DFT results

Q: What does DD-RSH-CAM give for interstitial Mo in GaAl3P4 in P-43m (an ordered alloy)?
A: The Mo–Al nearest-neighbour bond length for charge +3 is 2.64 Å, the Mo–Al nearest-neighbour bond length for charge +2 is 2.56 Å, the Mo–Al nearest-neighbour bond length for charge +1 is 2.55 Å and the Mo–Ga nearest-neighbour bond length for charge 0 is 2.51 Å.